First-principles data

r2SCAN run on α-NbO2, B interstitial (B(i)) (remark: this charge state isn't settled) finished: Bader charge of the B atom (defect charge +7) = 2.42 e, Bader charge of the B atom (defect charge +5) = 2.43 e, Bader charge of the B atom (defect charge +3) = 2.42 e
r2SCAN run on sphalerite (SZn), S-site B (B(S)) (remark: this charge state isn't settled) finished: Bader charge of the B atom (defect charge +3) = 0.94 e, Bader charge of the B atom (defect charge 0) = -0.60 e, Bader charge of the B atom (defect charge -1) = -0.67 e, Bader charge of the B atom (defect charge -2) = -0.70 e